compound; case; theory; remark; C_Q(¹⁷O) [MHz]; electric field gradient asymmetry parameter
a-InGaZnO4 at a low density of 5.53 g/cm³; "O atom (neighbours Ga at 1.87 Å (which has 4 O), Zn at 2.02 Å (4 O), Zn at 2.05 Å (4 O), Ga at 2.13 Å (4 O); 2.53 Å from the defect) at an O vacancy holding two H (charge 0; as two H on metals; the missing O was bonded to 2 In, 1 Ga and 1 Zn; nearest metals Ga at 1.7 Å, Zn at 2.1 Å, In at 2.5 Å, In at 2.8 Å and Ga at 2.9 Å)"; HSE06 on r2SCAN geometries; "such values missed their lab check; a learned potential made the glass; the sign means little, as η is near 1"; 2.84; 0.93